Simulation summary

We ran SevenNet-l3i5 (machine-learned potential) on Ag substituting for Ta in wolframite-type GaTaO4 in P2/c (1 in 8) and found that its substitution energy is 12.79 eV.
When substitutional In on the Pd site in CdI2-type PdTe$_2$ (1 of 9 replaced) is calculated with HSE06 (remark: doubtful: it includes the strain energy of another functional's geometry), the substitution energy is 1.17 eV.
We ran r²SCAN on W substituting for Nb (site 4 of 4) in ZrTaNb4N6 in P3m1 (1 in 16) and found that its substitution energy is 2.31 eV.
We ran PBEsol on substitutional Si on the C site in C2 Cr1 Ti1 in P6$_3$/mmc, hexagonal (1 of 16 replaced) and found that its substitution energy is 2.64 eV.
We ran BEEF-vdW on Hf substituting for Ti in TiS3 in P21/m (1 in 8) and found that its substitution energy is -0.84 eV.
We ran r2SCAN+D4 on substitutional Zn on the B site (site 4 of 4) in B3 Si1 in C2/m, monoclinic (1 of 48 replaced) and found that its substitution energy is 3.61 eV.
We ran r²SCAN on substitutional F on the O site (site 1 of 4) in K2 O2 Pb1 in P-1, triclinic (1 of 16 replaced) and found that its substitution energy is -1.24 eV.
We ran optB88-vdW on substitutional Cl on the N site in chalcopyrite-type CuPN$_2$ (1 of 16 replaced) (remark: doubtful: it includes the strain energy of another functional's geometry) and found that its substitution energy is 4.38 eV.
We ran r²SCAN on substitutional Al on the Sn site (next to 3 S and 3 Se) in ordered HfSnS$_{2.5}$Se$_{1.5}$ in P3m1, trigonal (1 of 6 replaced) (remark: doubtful: it includes the strain energy of another functional's geometry) and found that its substitution energy is -0.63 eV.
When substitutional Sc on the La site in Ga8 La2 Ni1 in Cmmm, orthorhombic (1 of 6 replaced) is calculated with HSE06, the substitution energy is 0.23 eV.
We ran r2SCAN+SOC on substitutional S on the B site in B1 W1 in C2/c, monoclinic (1 of 14 replaced) (remark: doubtful: it includes the strain energy of another functional's geometry) and found that its substitution energy is 4.49 eV.
When substitutional O on the S site (2-fold site) in B1 Na1 S2 in R-3c, rhombohedral (1 of 24 replaced) is calculated with HSE06, the substitution energy is -3.03 eV.
When substitutional Sn on the Nb site in palmierite-type Ba$_3$Nb$_2$O$_8$ (1 of 4 replaced) is calculated with r²SCAN, the substitution energy is 7.67 eV.
When substitutional Sn on the Pb site in Au2 Pb1 Yb2 in P4/mbm, tetragonal (1 of 6 replaced) is calculated with HSE06, the substitution energy is -0.11 eV.
When substitutional As on the Se site (site 1 of 3) in S4 Se4 Sn3 Ta1 in Pm, monoclinic (1 of 8 replaced) is calculated with mBEEF (remark: doubtful: it includes the strain energy of another functional's geometry), the substitution energy is 0.88 eV.
We ran SevenNet-0 (machine-learned potential) on Cl substituting for F (1-fold site) in CsSbF4 in C2 (1 in 16) and found that its substitution energy is 1.86 eV.
We ran r²SCAN on Se substituting for P in YNiP2 in I-4m2 (1 in 18) and found that its substitution energy is 0.19 eV.
When substitutional Zn on the vanadium site in B2 VRu in Pm-3m, cubic (1 of 16 replaced) is calculated with r2SCAN-L (remark: doubtful: it includes the strain energy of another functional's geometry), the substitution energy is -0.85 eV.
When In substituting for Au (4-fold site) in Sr2Au3Al4Sb in P-4m2 (1 in 12) is calculated with HSE06, the substitution energy is 0.56 eV.
We ran PBEsol on Mo substituting for Ti in TiV5Pd2 in P-4m2 (1 in 4) and found that its substitution energy is 0.73 eV.
We ran r²SCAN on substitutional Mo on the Al site in Ti$_2$AlN MAX phase (1 of 8 replaced) and found that its substitution energy is 1.35 eV.
When substitutional Y on the Sc site (site 2 of 2) in Ga1 In1 N3 Sc1 in P3m1, trigonal (1 of 6 replaced) is calculated with SevenNet-l3i5 (machine-learned potential), the substitution energy is 0.56 eV.
When substitutional K on the Ba site in Ba3 Mg4 Zn4 in I-42m, tetragonal (1 of 9 replaced) is calculated with mBEEF (remark: doubtful: it includes the strain energy of another functional's geometry), the substitution energy is 0.91 eV.
When substitutional As on the Te site in Hf3 S3 Se2 Te1 in P3m1, trigonal (1 of 4 replaced) is calculated with LDA (remark: doubtful: it includes the strain energy of another functional's geometry), the substitution energy is 0.83 eV.